Simulation summary

Within r²SCAN ΔSCF on r²SCAN+rVV10 geometries, an Al atom (bonded to 3 C, and to 2 Ru and Al of the surface) of intact adsorbed AlEt3 on pristine RuAl(110) (coverage 1.00 × 10¹⁴ cm⁻²) (remark: its lab check passed, but had no case like this; its calibration, in a metal, may not carry over) is found to have an Al 2p3/2 core-level binding energy relative to E_F (calibrated against one experimental peak) of 72.26 eV.

An Al atom (in CH3AlCl; bonded to C and Cl, and to 2 N of the surface) of the adsorbed product of the step N-H* + AlMe2Cl → N-AlMeCl* + CH4 on AlN (101̄0) face with all top aluminum sites singly occupied by NH₂ and all top nitrogen sites singly occupied by hydrogen (coverage 1.08 × 10¹⁴ cm⁻²) was studied in r²SCAN ΔSCF on r²SCAN+rVV10 geometries (remark: its lab check passed, but had no case like this; its calibration, in a metal, may not carry over; the product may have lower forms), where its E_B(Al 2p3/2) (adsorbate-free surface E_vac = 0, calibrated to one experimental line) equals 78.03 eV.